Computed values

With DFT (PBEsol), we obtain for a Sn atom occupying an In lattice site in Ti₆CoIn₂ (space group P-62m, #189) (1 in 6) a substitution energy E_sub of -0.85 eV.